* Mg2HfZrN4 (P2/m), +2% biaxial strain in the (001) plane, other dimensions held: MGGAC (remark: doubtful) effective mass of electrons 0.41 m₀
* NbReSTe3 (P3m1, #156): rVV10 ΔE<sub>f</sub> -0.17 eV atom⁻¹
* Zn<sub>2</sub>BaSi (Pmmn): r2SCAN compression modulus 51 GPa
* SnBa<sub>2</sub>GeO<sub>6</sub> (P4/mmm): LDA D(E) averaged from about 0.2 eV below to about 0.2 eV above E<sub>F</sub> 0.141 states/eV per atom
* Au4In3Sn3 (P3m1): r2SCAN ΔE<sub>f</sub> -0.20 eV atom⁻¹
* Nb<sub>4</sub>TiC<sub>4</sub> (I4/m), +2% uniaxial strain along [110], other dimensions held: vdW-DF-C09 D(E) averaged from about 0.2 eV below to about 0.2 eV above E<sub>F</sub> 0.488 states/eV per atom
* Sn<sub>2</sub>Cu<sub>3</sub>Co<sub>3</sub> (Pmmm): PET-OMat-S (machine-learned potential) ΔE<sub>f</sub> 0.10 eV atom⁻¹
* BiN<sub>9</sub> (R-3): r2SCAN+rVV10 effective mass of electrons 1.77 m₀